Computed values

AB-type thermal ALD of Mo on the Mo(110) surface with A = MoBr$_4$ and B = AlH$_3$(N(CH$_3$)$_3$), doses: 10 Pa for 2 s then 100 Pa for 10 s, with 5 s purges | a mean-field microkinetic model on optB88-vdW//rev-vdW-DF2 (worse than guessing on published processes) (remark: this model missed its lab check; some by-products' volatility is assumed; saturation is unsure, as dense layers rebuild the surface; the cycles deposit an excess of the co-reactant's metal, off the film's composition, with solid AlN favoured; the co-reactant alone keeps depositing its own metal) | net GPC (Mo, 100 °C): 4.5 atoms/nm²
Mo$_3$Si film grown by thermal ALD from sequential MoCl$_5$ and Si$_3$H$_8$ exposures, in that order, on Si-terminated Mo$_3$Si(110), doses: 10 Pa for 2 s then 100 Pa for 10 s, with 5 s purges | a mean-field microkinetic model on optB88-vdW//rev-vdW-DF2 (worse than guessing on published processes) (remark: this model missed its lab check; some by-products' volatility is assumed; etching; that may be false, as this functional puts deposition too far uphill; the amount may depend on the film's assumed reach) | net GPC (Mo, 400 °C): -6.7 atoms/nm² | net GPC (Si, 400 °C): -2.2 atoms/nm²
thermal ALD process for MoSi$_2$ with MoF$_5$ as the first precursor and Si$_3$H$_8$ as the second reactant on Si-terminated tetragonal MoSi$_2$(112), doses: 10 Pa for 2 s then 100 Pa for 10 s, with 5 s purges | a mean-field microkinetic model on optB88-vdW//rev-vdW-DF2 (worse than guessing on published processes) (remark: this model missed its lab check; growth from the precursor alone may be false; saturation is unsure, as dense layers rebuild the surface; unlimited, CVD-like growth from an endless supply of gas, off the film's composition) | net GPC (Mo, 100 °C): 160 atoms/nm² | net GPC (Si, 100 °C): 0.00 atoms/nm²